Calculated properties

In experiments on GaP (sphalerite, F-43m) at ambient pressure, the hole mass is 0.67 m_e. LDA gives 2H-GaP (pressurized to 6 GPa) a hole conductivity effective mass (directional harmonic mean) of 0.279 m0. PBEsol gives CuNiSbS3 (P212121) (-0.5% biaxial strain in the (001) plane) (remark: doubtful: the gap is so narrow that the bands may be inverted) a hole conductivity effective mass (directional harmonic mean) of 0.578 m0. HSE06+D3(BJ) predicts that C4Br4S3 (P-1) (remark: doubtful) has a hole conductivity effective mass (directional harmonic mean) of 2.711 m0. PBEsol predicts that delafossite InAgO2 (R-3m) (remark: doubtful: the gap is so narrow that the bands may be inverted) has a hole conductivity effective mass (directional harmonic mean) of 1.088 m0. BEEF-vdW gives C4H4N8 (P21/c) (remark: doubtful) a hole conductivity effective mass (directional harmonic mean) of 3.581 m0. r2SCAN+D3(BJ)-ATM predicts that C12H4I4Te2S4 (P-1) (remark: doubtful) has a hole conductivity effective mass (directional harmonic mean) of 0.744 m0. PBEsol gives ZnHfO3 (R-3c) a hole conductivity effective mass (directional harmonic mean) of 1.381 m0. r2SCAN+D3(BJ) gives COTe (R3m) (pressurized to 0.5 GPa) a hole conductivity effective mass (directional harmonic mean) of 1.351 m0. r2SCAN+rVV10 predicts that CaInI3 (P21/m) has a hole conductivity effective mass (directional harmonic mean) of 0.706 m0 and a relative energy vs. the R3m polymorph of -64.13 meV per atom. PBEsol gives InLu5N6 (C2/m) a hole conductivity effective mass (directional harmonic mean) of 0.374 m0, a G_Hill of 131.2 GPa, an aggregate Young's modulus Y (VRH) of 317.7 GPa, a Poisson's ratio from the Hill-averaged bulk and shear moduli of 0.211 and a polycrystalline longitudinal sound velocity of 5.598 km s⁻¹. vdW-DF-cx gives Cs3AlF6 (I4/mmm) a hole conductivity effective mass (directional harmonic mean) of 3.760 m0. revTPSS gives FeBiTe (P21/c) (remark: doubtful: the gap is so narrow that the bands may be inverted) a hole conductivity effective mass (directional harmonic mean) of 0.505 m0. PBEsol gives Au2HgSiS3Se (Cm) (same cell size and shape as Ag2HgSiS3Se) a hole conductivity effective mass (directional harmonic mean) of 0.355 m0, a G_Hill of 9.72 GPa, an aggregate Young's modulus Y (VRH) of 26.72 GPa, a Poisson's ratio from the Hill-averaged bulk and shear moduli of 0.374, a polycrystalline longitudinal sound velocity of 2.561 km s⁻¹ and an isotropic aggregate V_S of 1.148 km s⁻¹. PBEsol gives CuInBr4 (I-4) (remark: doubtful) a hole conductivity effective mass (directional harmonic mean) of 1.603 m0. PBEsol gives NaHg2GaS4 (I-42m) (+2.25% biaxial strain parallel to (001), zero out-of-plane strain) a hole conductivity effective mass (directional harmonic mean) of 0.277 m0, a strain energy per atom of 7.936 meV per atom and a mean in-plane normal stress in the tension-positive convention of 2.360 GPa. r2SCAN+D3(BJ) gives Ag2Zn2AlGaSe6 (P1) (-3% uniaxial strain along [010]) a hole conductivity effective mass (directional harmonic mean) of 0.843 m0, a strain energy per atom of 4.100 meV per atom and a uniaxial stress (tension positive) of -1.780 GPa. MVS predicts that CsKSn2As2 (P3m1) has a hole conductivity effective mass (directional harmonic mean) of 0.439 m0. mBJ predicts that BaCa3Se4 (Cmmm) has a hole conductivity effective mass (directional harmonic mean) of 0.592 m0. PBEsol predicts that RaAgSF (P4/nmm) (+3% axial strain in the [001] direction) has a hole conductivity effective mass (directional harmonic mean) of 0.656 m0, a strain energy per atom of 2.455 meV per atom and a uniaxial stress (tension positive) of 1.345 GPa. HLE17 gives BP (P63/mmc) (biaxial ε_∥ = -1.5%, (0001) plane) a hole conductivity effective mass (directional harmonic mean) of 0.487 m0. LDA predicts that Sc2CF2 (R-3m) (+2.25% shear strain between [11-20] and [0001]) (remark: doubtful) has a hole conductivity effective mass (directional harmonic mean) of 1.020 m0. mBEEF predicts that HfTi2O6 (C2/m) has a hole conductivity effective mass (directional harmonic mean) of 1.049 m0. PBEsol gives NaLiInGaS4 (C2) (remark: doubtful) a hole conductivity effective mass (directional harmonic mean) of 6.535 m0. HLE17 predicts that CdHfO3 (R-3) (remark: doubtful) has a hole conductivity effective mass (directional harmonic mean) of 2.246 m0.